Computed values

Mn on Ga's site next to interstitial F in wurtzite GaN [P63mc] (charge +2, spin 1/2, about Cs symmetry, nucleus: Ga with 4 N at 1.93 to 2.00 Å, 3.21 Å from the atom with the most spin, mean of 2 alike) was studied in hybrid DFT (HSE06) (remark: may be spin-contaminated; the isotropic part lacks core polarization), where its principal ⁶⁹Ga hyperfine value (smallest in size) equals 34.0 MHz, its principal ⁶⁹Ga hyperfine value (middle in size) equals 34.6 MHz and its principal ⁶⁹Ga hyperfine value (largest in size) equals 39.6 MHz.

Within hybrid DFT (HSE06), the Fe_{Ga}-Li_{i} associate in β-gallium(III) oxide [C2/m] (charge +1, spin 5/2, on the Ga site with 6 O at a mean 2.00 Å, about C1 symmetry, nucleus: Ga with 4 O at 1.83 to 1.86 Å, 3.3 Å from the atom with the most spin) (remark: the isotropic part lacks core polarization) is found to have a principal ⁶⁹Ga hyperfine value (smallest in size) of 4.17 MHz, a principal ⁶⁹Ga hyperfine value (middle in size) of 4.77 MHz and a principal ⁶⁹Ga hyperfine value (largest in size) of 6.88 MHz.